1. Sc$_{4}$PtNi$_{2}$Ga (R-3m): DFT-HSE06 density of electronic states g(E) within roughly 0.2 eV on either side of the Fermi level 0.494 states/eV per atom
2. In$_{2}$PAs (P-3m1): PET-OMat-S (machine-learned potential) bulk modulus B 61 GPa
3. Sc$_{2}$S$_{3}$ (Fddd), (001) in-plane biaxial strain of +2.4%, no out-of-plane cell relaxation: DFT-HSE06 mean NN distance 2.566 Å, smallest first-neighbour distance of scandium 2.563 Å, longest Sc bond length in the first coordination shell 2.669 Å
4. Pt$_{5}$InGe (P4/mmm), biaxially strained by +1.5% in the (001) plane: DFT-PBEsol volume 16 Å3/atom
5. Ti$_{3}$Co$_{3}$NiPtAl$_{2}$ (Cm), ε_[010] = -2.4%, uniaxial: DFT-r2SCAN magnetization M 0.3 μ_B/atom
6. monoclinic TiMgP2O8 (C2/m, #12): DFT-r2SCAN (remark: doubtful) directionally averaged hole effective mass (harmonic mean) 2.440 m0
7. IrRu (P-3m1): r²SCAN+SOC volume 14 Å3/atom
8. ZrNiAgSi$_{2}$ (I-4m2): DFT-PBEsol c$_{33}$ 265.1 GPa, c$_{44}$ 74.67 GPa, isotropic Poisson ratio (VRH) 0.310, polycrystalline longitudinal sound velocity 6.043 km/s, v$_{t}$ (polycrystal) 3.168 km/s, Debye temperature (elastic) 428.3 K